Simulation summary

r2SCAN run on Ba2Sc3Rh9(001) (Immm) finished: γ_surf = 0.17 J m⁻²
r2SCAN run on Hg3Te2(11-21) (P-3m1) (remark: perhaps lowered by a distortion) finished: γ_surf = 0.12 J m⁻²
PBE run on CaLa3(110) (Pm-3m) finished: γ_surf = 0.74 J m⁻²
PBE run on BaRh2B2(001) (I4/mmm), another termination finished: γ_surf = 1.02 J m⁻²
r2SCAN+rVV10 run on YThH4(112) (P4/mmm) finished: γ_surf = 1.49 J m⁻²
r2SCAN run on fluorite-type copper dialuminide(331) finished: γ_surf = 1.48 J m⁻²
r2SCAN+rVV10 run on BaGaSiH(01-11) (P3m1) (remark: may be polar) finished: γ_surf = 0.96 J m⁻²
PBE run on PtB (P63/mmc), (10-11) surface finished: γ_surf = 0.25 J m⁻²
PBE run on diantimony trisulfide(0001) (P-3m1) finished: γ_surf = 0.01 J m⁻²
r2SCAN run on Ba2IrGa (P21/m), (001) surface finished: γ_surf = 0.21 J m⁻²
PBE run on Th (Fm-3m), (111) surface finished: γ_surf = 1.06 J m⁻²
r2SCAN+rVV10 run on CsC6(0001) (P6_3/mmc), another termination finished: γ_surf = 0.43 J m⁻²
r2SCAN+rVV10 run on Na2CoIrS4 (C2/m), (100) surface, no spin finished: γ_surf = 0.88 J m⁻²
r2SCAN+rVV10 run on vanadium trifluoride oxide(22-1) (Cc) finished: γ_surf = 0.24 J m⁻²
PBE run on LiPt(0001) (P-6m2), another termination finished: γ_surf = 1.38 J m⁻²
r2SCAN+rVV10 run on inverse perovskite Ba3PbN(100) finished: γ_surf = 0.57 J m⁻²
r2SCAN+rVV10 run on KAcRh4As4(100) (C2/m) finished: γ_surf = 0.80 J m⁻²
r2SCAN run on HfPt3(10-10) (P6_3/mmc) finished: γ_surf = 1.99 J m⁻²
PBE run on KLiPt3Ga4 (P4/mmm), (001) surface, another cut finished: γ_surf = 0.54 J m⁻²
r2SCAN run on Li2BaPd2(103) (I4/mmm) finished: γ_surf = 0.66 J m⁻²
r2SCAN run on ordered Mg0.5Zn0.5Pd(110) (Fm-3m) finished: γ_surf = 1.23 J m⁻²
vdW-DF3-opt2 run on TlBiCl6 (C2/m), (130) surface finished: γ_surf = 0.24 J m⁻²
r2SCAN run on Pt5AuSn2(103) (I4mm) finished: γ_surf = 0.99 J m⁻²
r2SCAN run on La3ThN4(310) (Pm-3m) finished: γ_surf = 0.96 J m⁻²